DFT results

Compound & Method & Result \\
\hline
H/I-terminated Si(111) (H:I = 2:1, ε = −2%) & PBEsol & grafting energy (ΔE$_{graft}$) -0.268 eV per site \\
diamond C(111) surface with 2/3 ML H and 1/3 ML OH at a strain of +1.2% & our DFT code (LDA) & grafting energy (ΔE$_{graft}$) 0.259 eV per site; ionisation potential 4.18 eV \\
F/Ge(111) at +0.7% strain & VASP (PBE) & grafting energy (ΔE$_{graft}$) -0.229 eV per site \\
C-face 3C-SiC(111) terminated with 2/3 ML CN and 1/3 ML P under −3% strain & PBEsol & grafting energy (ΔE$_{graft}$) 0.415 eV per site \\
Si(111) with mixed As/OH/Sb termination (1/3 ML each) under +1.4% strain & PBEsol & grafting energy (ΔE$_{graft}$) -0.561 eV per site \\
⅔ CN + ⅓ CH3 on the C face of 3C-SiC(111) at −3% strain & our DFT code (LDA) & grafting energy (ΔE$_{graft}$) 0.715 eV per site; ionisation potential 9.71 eV; electron affinity χ$_s$ 8.63 eV \\
−1.5% strained Si(111) with a mixed 2:1 I/OCH$_3$ termination & our DFT code (LDA) & grafting energy (ΔE$_{graft}$) -0.657 eV per site; ionisation potential 4.62 eV; electron affinity χ$_s$ 4.28 eV \\
C-terminated 3C-SiC(111) surface with 2/3 ML H and 1/3 ML CN at a strain of +0.8% & PBEsol & grafting energy (ΔE$_{graft}$) 0.0246 eV per site \\
CN-terminated Si(111) at a strain of −2.3% & PBEsol & grafting energy (ΔE$_{graft}$) 0.105 eV per site \\
CN/CF$_3$-functionalized Si(111) surface (coverages of ⅔ and ⅓, respectively) at a strain of −3% & VASP (PBE) & grafting energy (ΔE$_{graft}$) 0.488 eV per site; ionisation potential 7.99 eV; electron affinity χ$_s$ 7.78 eV \\
−1.5% strained Si(111) with a mixed 2:1 H/SH termination & PBEsol & grafting energy (ΔE$_{graft}$) -0.143 eV per site \\
CH3 on Si(111) at −3% strain & our DFT code (LDA) & grafting energy (ΔE$_{graft}$) 0.267 eV per site; ionisation potential 3.53 eV \\
C-polar 3C-SiC(111) surface with CCH, CN and H coverages of 1/3 ML each at a strain of +2.6% & PBEsol & grafting energy (ΔE$_{graft}$) 0.220 eV per site \\
diamond (111) terminated with 2/3 F and 1/3 H under −2% strain & our DFT code (LDA) & grafting energy (ΔE$_{graft}$) 0.637 eV per site; ionisation potential 6.63 eV; electron affinity χ$_s$ 2.48 eV \\
C-face 3C-SiC(111) terminated with ⅔ ML CN and ⅓ ML SiH$_3$ & PBEsol & grafting energy (ΔE$_{graft}$) 1.02 eV per site \\
(111) silicon face of cubic SiC strained by −3% and functionalized with one-third of a monolayer each of fluorine, hydrogen and NH$_2$ groups & VASP (PBE) & grafting energy (ΔE$_{graft}$) -0.491 eV per site; ionisation potential 5.17 eV; electron affinity χ$_s$ 4.06 eV \\